First-principles data

We ran PBEsol on a (101)-oriented YGeS surface (No. 129) (film 17.2 angstroms in thickness) and found that its work function φ is 4.34 eV. We ran PBEsol on the (101) surface of Sc2Rh4Pt2B (I4/mmm) (9.2 Å film) and found that its work function φ is 4.95 eV. We ran rev-vdW-DF2 on a (010)-oriented HfNiP surface (No. 62) (film 7.3 angstroms in thickness) and found that its work function φ is 4.35 eV. We ran r2SCAN+rVV10 on a (110)-oriented rock-salt SnAs surface (No. 225) (film 12.1 angstroms in thickness) and found that its work function φ is 4.65 eV.